DFT results

With PBEsol, we obtain for monoclinic HfNbSi₂O₈ [#3] (remark: doubtful: the average over energy may be far from the value at the Fermi level itself, and can even change the other way) an electronic DOS in a window of about ±0.4 eV centered on the Fermi energy of 0.309 states/eV per atom. With PBE+D3(BJ), we obtain for monoclinic K₂PbSnO₃ (potassium lead tin oxide) [#5] (+1% biaxial strain in the (001) plane) an energy difference ΔE with respect to the unstrained lattice of 0.645 meV/atom and an avg. in-plane stress (+ = tension) of 0.480 GPa. Calculations on trigonal Mn₃SeTe₂ [#164] with MACE-MPA-0 (machine-learned potential) yield a compression modulus of 47 GPa. With PBE, we obtain for tetragonal intermetallic AuZr₂ [#139] (on the lattice of CuZr2) an average Fermi velocity of 4.599 10⁵ m/s. Calculations on trigonal ScAlAs₂ (scandium aluminum arsenide) [#156] (at 4 GPa) with PBEsol yield a volume of 24.1 Å³/atom. With PBE, we obtain for monoclinic TaSbO₅ [#10] a theoretical band gap Eg of 0.45 eV. Calculations on antifluorite potassium selenide (+3% biaxial strain in the (001) plane, other dimensions held) with LDA (remark: doubtful) yield a hole eff. mass (directional harmonic avg.) of 2.802 mₑ. Calculations on FePtNi6 [P4/mmm] (+3.6% shear strain between [110] and [001]) with PBEsol yield an average nearest-neighbour interatomic distance of 2.443 Å, a shortest Ni–X distance (X in the first shell) of 2.420 Å and a largest Ni–ligand distance in the first coordination shell of 2.599 Å.